First-principles data

amorphous SiO2, reaction Si-O + HBr → Si-Br + H-O of one molecule with one Si-O bond, at one 1.6 Å bond picked as typical, with the attacked Si bonded to 4 O, and the leaving O to 2 Si at an angle of 165° to the bond; r2SCAN+rVV10 (remark: a learned potential made the glass; the attacked bond doesn't fully break); zero-point energy (ZPE) contribution to the transition state energy, referenced to the isolated molecule and the empty glass: 0.12 eV; ZPE correction to the reaction energy (from the gas-phase molecule and pristine glass): 0.15 eV